Simulation summary

## Cu2InAlO4 (space group P2/m)
PBEsol results
remark: doubtful
mean electronic relative permittivity: 5.495
long-wavelength refractive index (mean over directions): 2.344

## Ga3In2N4Sb (space group Cm)
r²SCAN results
mean distance from the In site to its first shell of neighbours: 2.204 Å

## ScMnPt4 (space group F-43m)
AM05 results
calculated band gap: 0.0 eV

## RbNa5As2 (space group Immm)
PET-OMat-S (machine-learned potential) results
energy of formation: -0.4 eV/atom